{"formula": "calcium iron nickel silicide CaFeNiSi2", "sg": "I-4m2, No. 119", "xc": "r²SCAN", "unit-cell parameter a [Å]": 3.885, "lattice parameter c [Å]": 9.920, "mass density [g/cm^3]": 4.676, "mean nearest-neighbour distance [Å]": 2.425, "shortest Si–neighbor distance in the first coordination shell [Å]": 2.270, "d_max from Si to its first coordination shell [Å]": 2.609}